Computed values

According to HSE06 with spin–orbit coupling, electron transport in Ba$_2$CaB$_6$O$_{12}$ [R-3] has an absolute Seebeck coefficient S(T = 600 K) at doping level N = 1e+18 cm⁻³ of -511 μV K⁻¹, an absolute Seebeck coefficient S(T = 600 K) at doping level N = 1e+19 cm⁻³ of -315 μV K⁻¹ and an absolute Seebeck coefficient S(T = 600 K) at doping level N = 1e+20 cm⁻³ of -137 μV K⁻¹.
At the DFT-r2SCAN level, Cs$_2$PdC$_2$ [P-3m1] shows an electronic contribution to the dielectric constant of 4.81, an index of refraction of 2.19, a refractive index anisotropy (Δn) of 0.715, a below-gap reflectance of 0.139, an α$_{el}$ of 19.7 Å³ per formula unit and a highest polar LO phonon frequency of 505 cm^-1.
According to r2SCAN+rVV10, GdFe(CN)$_6$·4H$_2$O [Cmcm] has a maximum phonon wavenumber of 3757 cm^-1, a highest LO phonon frequency at Γ of 3757 cm^-1, a mean vibrational frequency of 876 cm^-1, a Debye temp. (from avg. phonon frequency) of 1681 K, a largest gap in the phonon spectrum of 1207 cm^-1 and a zero-point energy correction of 162.9 meV/atom.
At the DFT-r2SCAN level, sulvanite Cu$_3$NbS$_4$ [P-43m] shows a mean onsite force constant of the copper atoms of 76 N/m, a mean onsite force constant of the niobium atoms of 428 N/m and a mean onsite force constant of the sulfur atoms of 157 N/m.